DFT results

| Formula | Space group | Method | Remark | E_mix (ref. BN and AlN, both P6̄m2) [meV per atom] |
|---|---|---|---|---|
| AlB₃N₄ | P6̄m2 | rVV10 | doubtful: the cell and its end members may not have kept one structure | 596.0 |
| AlB₅N₆ | P6̄2m | r2SCAN+rVV10 | doubtful: the cell and its end members may not have kept one structure | 163.2 |